DFT results

According to r²SCAN, Ru-site Mg in amorphous Ru50Zr50 (avg. over sites) (remark: not checked against measurements; a learned potential made the glass; some hops differ from the host atom's; sites were chosen for an easy hop of the host's atom) has a binding energy to a neighbouring Ru vacancy (positive if they attract) of -0.13 eV.
At the PBEsol on r2SCAN geometries level, Ru-site Sn in amorphous Ru72B28 (avg. over sites) (remark: not checked against measurements; a learned potential made the glass; some hops differ from the host atom's; sites were chosen for an easy hop of the host's atom) shows a binding energy to a neighbouring Ru vacancy (positive if they attract) of 0.50 eV.
According to RPBE on r2SCAN geometries, Ru-site Ga in amorphous Ru37Ta37N26 (avg. over sites) (remark: not checked against measurements; a learned potential made the glass; some hops differ from the host atom's; only 1 site gave a value; sites were chosen for an easy hop of the host's atom) has a binding energy to a neighbouring Ru vacancy (positive if they attract) of -0.44 eV.
According to RPBE on r2SCAN geometries, Hf on Ru's site in amorphous Ru37Ta37N26 (mean over sites) (remark: not checked against measurements; a learned potential made the glass; some hops differ from the host atom's; only 1 site gave a value; sites were chosen for an easy hop of the host's atom) has a binding energy to a neighbouring Ru vacancy (positive if they attract) of -0.20 eV.
According to RPBE on r2SCAN geometries, Ru-site B in amorphous Ru72B28 (avg. over sites) (remark: not checked against measurements; a learned potential made the glass; some hops differ from the host atom's; only 2 sites gave a value; sites were chosen for an easy hop of the host's atom) has a binding energy to a neighbouring Ru vacancy (positive if they attract) of 0.04 eV.
At the PBEsol on r2SCAN geometries level, K on Ru's site in amorphous Ru50Zr50 (mean over sites) (remark: not checked against measurements; a learned potential made the glass; some hops differ from the host atom's; sites were chosen for an easy hop of the host's atom) shows a binding energy to a neighbouring Ru vacancy (positive if they attract) of 0.99 eV.
At the r²SCAN level, Ru-site In in amorphous Ru70Ta30 (avg. over sites) (remark: not checked against measurements; a learned potential made the glass; only 2 sites gave a value; sites were chosen for an easy hop of the host's atom) shows a binding energy to a neighbouring Ru vacancy (positive if they attract) of 0.67 eV and a barrier to hop into a neighbouring Ru vacancy of 0.19 eV.
At the RPBE on r2SCAN geometries level, Ru-site In in amorphous Ru37Ta37N26 (avg. over sites) (remark: not checked against measurements; a learned potential made the glass; only 1 site gave a value; sites were chosen for an easy hop of the host's atom) shows a binding energy to a neighbouring Ru vacancy (positive if they attract) of -0.30 eV.